DFT results

Task: estimate the GGA-PBEsol result for P21/c ZrO2 with 6.25% of the cations replaced by Ga, charge-balanced by O vacancies at 1.56% site concentration (zero stress, one Zr30Ga2O63 special quasirandom structure (SQS)) (remark: not checked against measurements).
Answer: theoretical band-gap energy (counting any defect levels) 3.54 eV

Q: What does HSE06 on r²SCAN+rVV10 geometries give for BaTiO3 perovskite with 2 H_i and 1 V_Ba per 8 f.u. (most favorable arrangement found, P1 symmetry, no external stress) (remark: not checked against measurements)?
A: The theoretical band-gap energy is 3.72 eV.

Q: What does HSE06 on r²SCAN+rVV10 geometries give for the polar Pca2₁ phase of Hf0.5Zr0.5O2 with 18.8 cat.% Bi and compensating vacancies on 4.69% of O sites (zero pressure, single Hf13Zr13Bi6O61 SQS realization, lowest switching path found with all atoms free to move independently, 32 f.u.)?
A: The theoretical band-gap energy (at the transition state) is 3.58 eV.

Task: estimate the GGA-PBEsol result for zinc blende AlN doped with 16.7% Lu on the cation sites (zero stress, one Al40Lu8N48 special quasirandom structure (SQS)) (remark: the same calculation in HSE06 missed its lab check).
Answer: theoretical band-gap energy (counting any defect levels) 2.91 eV

Task: estimate the LDA result for Ca and Zr co-doped wurtzite GaN (8.33% and 8.33% of cation sites, respectively) ((0001) film, in-plane biaxial strain +2%, a single quasi-random Ga40Ca4Zr4N48 configuration) (remark: the same calculation in HSE06 missed its lab check).
Answer: theoretical band-gap energy (counting any defect levels) 1.66 eV

Task: estimate the rev-vdW-DF2 result for monolayer WS2 on bilayer MoS2 in the AbA BaB AbA stacking configuration (site letters run upward, cations lowercase and anions uppercase, layers constrained to equal in-plane lattice constants) (remark: not checked against measurements).
Answer: theoretical band-gap energy 1.08 eV

Q: What does HSE06 on r²SCAN+rVV10 geometries give for the 180° domain wall on (11-20) in wurtzite BN (the armchair inversion boundary, at -4% biaxial strain across the polar axis) (remark: not checked against measurements; small changes of the gap are unreliable)?
A: The theoretical band-gap energy (of a single domain, on the supercell's k-mesh) is 6.07 eV, the theoretical band-gap energy (with the walls, on the supercell's k-mesh) is 6.08 eV, the valence band maximum referenced to the monodomain VBM is -0.03 eV and the ΔEc relative to a single domain is -0.03 eV.

Q: What does HSE06 on r²SCAN+rVV10 geometries give for α-PbO2-like TiO2 with Si occupying 1 of the Ti sites in 8 formula units (zero-stress equilibrium geometry, C2 symmetry) (remark: not checked against measurements; the α-PbO2-type cell's phonons weren't tested)?
A: The theoretical band-gap energy is 3.98 eV.

Task: estimate the HSE06 on r²SCAN+rVV10 geometries result for GaN, layered hexagonal, buckling suppressed by constraint, Nd dopant on 4.17% of cation sites (zero stress, one Ga46Nd2N48 special quasirandom structure (SQS)) (remark: this method missed its lab check; 4f levels left out).
Answer: theoretical band-gap energy (counting any defect levels) 2.57 eV

Task: estimate the HSE06 on r²SCAN+rVV10 geometries result for wurtzite-phase bulk Al0.67Sc0.33N (ordered alloy with zigzag chains of the rarer cation, stress-free) (remark: not checked against measurements).
Answer: theoretical band-gap energy 4.20 eV

Task: estimate the LDA result for zinc blende Ga0.75Sc0.25N doped with 12.5% La on the cation sites (zero stress, one Ga30Sc12La6N48 special quasirandom structure (SQS)) (remark: the same calculation in HSE06 missed its lab check).
Answer: theoretical band-gap energy (counting any defect levels) 1.68 eV

Q: What does LDA give for orthorhombic antipolar ZrO2 (space group No. 61, Pbca) containing scandium on 6.25% of its cation sites and charge-balancing oxygen vacancies on 1.56% of its O sites (epitaxially strained to the (111) plane of the polar phase at 0% biaxial strain, in its own lowest-energy orientation, single Zr30Sc2O63 SQS) (remark: not checked against measurements)?
A: The theoretical band-gap energy (counting any defect levels) is 3.44 eV.

Q: What does r²SCAN+rVV10 give for polar orthorhombic (Pca21) ZrO2 with Sr on 6.25% of the cation sites and compensating vacancies on 3.12% of the O sites (stress-free, one quasi-random Zr30Sr2O62 cell) (remark: not checked against measurements)?
A: The theoretical band-gap energy (counting any defect levels) is 3.94 eV.

Q: What does DD-PBE0 on r²SCAN+rVV10 geometries give for the RP-type layered perovskite Sr5Ti4O13 ((001) film clamped to the lattice of SrRuO3, space group Ccc2) (remark: not checked against measurements; its symmetry isn't settled)?
A: The theoretical band-gap energy is 3.37 eV.

Q: What does GGA-PBEsol give for wurtzite GaN with 16.7% Y on the cation sublattice ((0001) film, in-plane biaxial strain +3%, a single quasi-random Ga40Y8N48 configuration) (remark: the same calculation in HSE06 missed its lab check)?
A: The theoretical band-gap energy (counting any defect levels) is 1.47 eV.

Q: What does HSE06 on r²SCAN+rVV10 geometries give for orthorhombic antipolar Hf0.5Zr0.5O2 (space group No. 61, Pbca) containing aluminum on 18.8% of its cation sites and charge-balancing oxygen vacancies on 4.69% of its O sites (zero stress, one Hf13Zr13Al6O61 special quasirandom structure (SQS)) (remark: not checked against measurements)?
A: The theoretical band-gap energy (counting any defect levels) is 5.13 eV.

Task: estimate the GGA-PBEsol result for antipolar orthorhombic (Pbca) HfO2 with Ca on 3.12% of the cation sites and compensating vacancies on 1.56% of the O sites (stress-free, one quasi-random Hf31CaO63 cell) (remark: not checked against measurements).
Answer: theoretical band-gap energy (counting any defect levels) 3.86 eV

Task: estimate the HSE06 on r²SCAN+rVV10 geometries result for orthorhombic antipolar HfO2 (space group No. 61, Pbca) containing barium on 3.12% of its cation sites and charge-balancing oxygen vacancies on 1.56% of its O sites (epitaxially strained to the (001) plane of the polar phase at 0% biaxial strain, in its own lowest-energy orientation, single Hf31BaO63 SQS) (remark: not checked against measurements).
Answer: theoretical band-gap energy (counting any defect levels) 5.82 eV

Q: What does LDA give for P21/c Hf0.5Zr0.5O2 with 3.12% of the cations replaced by Ba, charge-balanced by O vacancies at 1.56% site concentration (epitaxially strained to the (001) plane of the polar phase at +3% biaxial strain, in its own lowest-energy orientation, single Zr16Hf15BaO63 SQS) (remark: not checked against measurements)?
A: The theoretical band-gap energy (counting any defect levels) is 3.68 eV.

Q: What does HSE give for wurtzite AlN with Dy on 33.3% of the cation sites (stress-free, one quasi-random Al32Dy16N48 cell) (remark: this method missed its lab check; 4f levels left out)?
A: The theoretical band-gap energy (counting any defect levels) is 3.85 eV.

Q: What does HSE06 on r²SCAN+rVV10 geometries give for P21/c HfO2 with 6.25% of the cations replaced by Al, charge-balanced by O vacancies at 1.56% site concentration (epitaxially strained to the (111) plane of the polar phase at 0% biaxial strain, in its own lowest-energy orientation, single Hf30Al2O63 SQS) (remark: not checked against measurements; the monoclinic phase is strongly distorted)?
A: The theoretical band-gap energy (counting any defect levels) is 5.83 eV.

Q: What does HSE06 on r²SCAN+rVV10 geometries give for polar o-Hf0.5Zr0.5O2 co-doped on the cation sublattice with Ca (6.25%) and W (6.25%) (zero external stress, one special quasi-random Hf14Zr14Ca2W2O64 cell, domain-wall-free switching with interchange of the spacer and polar layers)?
A: The theoretical band-gap energy (at the transition state) is 4.05 eV.

Task: estimate the HSE result for monoclinic (P21/c) Hf0.5Zr0.5O2 with Sc on 3.12% of the cation sites and Ta on 3.12% of the cation sites (stress-free, one quasi-random Hf15Zr15ScTaO64 cell) (remark: not checked against measurements).
Answer: theoretical band-gap energy (counting any defect levels) 5.22 eV

Task: estimate the r²SCAN result for polar orthorhombic (Pca21) ZrO2 with La on 6.25% of the cation sites and Nb on 6.25% of the cation sites ((001) film at -2% biaxial strain, one quasi-random Zr28La2Nb2O64 cell) (remark: not checked against measurements).
Answer: theoretical band-gap energy (counting any defect levels) 3.54 eV